First-principles data

- reaction Ni(acac)2(g) → Ni(s) + 3 C2H4(g) + 4 CO(g) + H2(g), acac: acetylacetonate: ωB97M-V with measured sublimation enthalpies (remark: this method missed its lab check) reaction enthalpy at 298 K 4.71 eV